Simulation summary

r²SCAN gives cobalt atom replacing aluminum at the Σ3 [1-10](111) symmetric tilt grain boundary in RhAl of CsCl type (solute at its minimum-energy site, area per solute 0.61 nm²) a smallest Co-Al spacing around the Co solute of 2.28 angstrom, a smallest Co-Rh spacing around the Co solute of 2.56 angstrom, an on-site moment of the Co solute by Hirshfeld population analysis of 1.98 μ_B and a Voronoi cell volume of the Co solute of 13.8 Å³. r²SCAN predicts that cobalt atom replacing aluminum at the Σ3 [1-10](112) symmetric tilt grain boundary in NiAl of CsCl type (solute at its minimum-energy site, area per solute 0.80 nm²) (remark: may not be fully relaxed) has a smallest Co-Al spacing around the Co solute of 2.42 angstrom, a smallest Co-Ni spacing around the Co solute of 2.47 angstrom, a QTAIM charge of the Co solute of -0.17 e, an on-site moment of the Co solute by Hirshfeld population analysis of 1.86 μ_B and a Voronoi cell volume of the Co solute of 12.1 Å³.